Calculated properties

Calculations on the (100) surface of Cd2SeTe (Pmn21) (4.5 Å film) with SevenNet-0 (machine-learned potential) yield a surface energy of 0.15 J/m².